Calculated properties

With r²SCAN, we obtain for the (Ti_Si–N_i) defect complex in 4H-silicon carbide (4H polytype, charge -1, Cs symmetry, local vibrational mode: the 4th highest of 4, in a phonon gap) a kinetic energy distribution (KED) fraction for one carbon atom 1.38 Å from the defect's nitrogen of 0.24, a fractional contribution to the mode kinetic energy from a C atom in the neighbourhood of the defect of 0.14, a proportion of the vibrational mode's kinetic energy localised on the nitrogen of the defect of 0.13, a kinetic energy distribution (KED) fraction for one titanium atom 1.82 Å from the defect's nitrogen of 0.09, a modal KE fraction (nearby Si, higher value of 2) of 0.05 and a mode kinetic energy fraction on the smaller contributor of 2 nearby Si atoms of 0.05.

Calculations on Al on Ga's site next to interstitial F in wurtzite GaN (P63mc) (charge +1, Cs symmetry, local vibrational mode: the highest of 7) with r²SCAN yield a mode kinetic energy fraction on N at 1.85 Å from the defect Al atom (higher value of 2 such neighbors) of 0.37, a proportion of the vibrational mode's kinetic energy carried by an N neighbour 1.85 Å away from the Al of the defect (lesser share of 2 such neighbours) of 0.23, a proportion of the vibrational mode's kinetic energy localised on the aluminum of the defect of 0.23 and an angle of the mode eigenvector to the crystallographic c axis at the defect's aluminum atom of 90 deg.

Calculations on the (N_O–Si_In) defect complex in bixbyite indium oxide (Ia-3) (charge +3, C1 symmetry, local vibrational mode: the 5th highest of 6, mostly of atoms other than the defect's N and Si, in a phonon gap) with r²SCAN yield a mode kinetic energy fraction on O at 1.83 Å from the defect Si atom (higher value of 2 such neighbors) of 0.18, a proportion of the vibrational mode's kinetic energy localised on the silicon of the defect of 0.10, a fractional contribution to the kinetic energy of the mode from one oxygen atom located 1.73 Å from the defect silicon of 0.09 and a proportion of the vibrational mode's kinetic energy carried by an O neighbour 1.83 Å away from the Si of the defect (lesser share of 2 such neighbours) of 0.04.

Calculations on a vacancy of Zr next to interstitial H in monoclinic ZrO2 (P21/c) (charge -3, C1 symmetry, local vibrational mode: the highest of 2, mainly a stretch of O-H) with r²SCAN (remark: the structure may be metastable in r2SCAN) yield a proportion of the vibrational mode's kinetic energy localised on the hydrogen of the defect of 0.94 and a fractional contribution to the kinetic energy of the mode from one oxygen atom located 0.98 Å from the defect hydrogen of 0.06.